Simulation summary

| formula | space group | system | theory | surface energy [J/m2] |
|---|---|---|---|---|
| rhombohedral BaBiO3(11-20) | - | 12.4 Å film | r²SCAN+rVV10 | 0.81 |
| CaNiCN(100) | P4/nmm | 6.8 Å film | DFT (r2SCAN) | 1.53 |